Computed values

According to r2SCAN+SOC, HfTiN (space group Cmmm) has a DOS within ~0.2 eV of EF of 0.413 states/eV per atom.
At the PBE level, Al3In2GaN6 (space group P1) shows a conduction-band effective mass of 0.21 m0.
According to SevenNet-0 (machine-learned potential), a (0 1 0) slab of HfZrO4 (HZO) (space group P21/m) (7.2 Å thick) has a γ_surf of 0.94 J/m2.
At the PBEsol level, CdHg4Te5 (space group F222) shows a computed electronic gap between occupied and empty levels of 0.000 eV.
According to PBE, the point defect Ga_Si (site 2 of 3) in SnSiGe2 (space group P3m1) (1 in every 9 substituted) has a computed electronic gap between occupied and empty levels of 0.000 eV.
According to PBEsol, the point defect Bi_Ge (site 2 of 2) in Ge2SiN4 (space group P21/m) (1 in every 8 substituted) has a lattice constant a of 7.879 Å, a length of lattice vector b of 3.072 Å, a length of lattice vector c of 7.980 Å, an average distance from the dopant site to its 4 nearest neighbors of 2.125 Å and a per-atom volume change ΔV/V0 of 4.014 %.
According to HSE03, the point defect F_O (site 1 of 6) in MgI2O6 (space group P21) (dopant: F, 8.33%) has a computed electronic gap between occupied and empty levels of 1.654 eV, a total spin moment per cell of 1 μB and a maximum site-projected spin moment of 0.411 μB.
At the PBEsol level, a neutral Nb vacancy in ferroelectric LiNbO3 (space group R3c) (40-atom cell) shows a total spin moment per cell of 5 μB and a maximum site-projected spin moment of 0.818 μB.